formula & symmetry & method & result \\
\hline
V$_2$MnRh$_9$ & P4/mmm & DFT-r2SCAN & Mn quadrupolar coupling constant C$_Q$ (absolute value) 3.51 MHz; highest-frequency Mn NQR line 1.05 MHz \\
CaSn$_2$O$_5$ & Cmcm & DFT-r2SCAN & electron effective mass for density of states calculations 0.30 m_0; CB effective density of states at room temperature 4.2e+18 cm^-3; energy separation to the next conduction band 1.86 eV; hole mass 4.1 m_0; hole DOS mass m$_{dh}$ 8.6 m_0; effective DOS N$_v$ (T = 300 K) 6.3e+20 cm^-3 \\
Na$_2$Au$_3$Si$_2$ & C2/m & DFT-r2SCAN & Na-site V$_{zz}$ -0.29 ×10²¹ V/m²; asymmetry parameter η of the Na EFG tensor 0.50; Na quadrupolar coupling constant C$_Q$ (absolute value) 0.740 MHz; highest-frequency Na NQR line 0.385 MHz; Si-site V$_{zz}$ 1.00 ×10²¹ V/m²; asymmetry parameter η of the Si EFG tensor 0.23 \\
BaLaIn & P4/nmm & DFT-r2SCAN & bare Drude plasma energy 2.13 eV; minimum unscreened ħω_p over polarizations 1.07 eV; lowest volume plasmon energy E$_p$ 9.10 eV; solar-weighted absorptance of an optically thick sample 47 %; daylight transmission at 10 nm thickness 27 %; width of the hyperbolic region 0.00 eV \\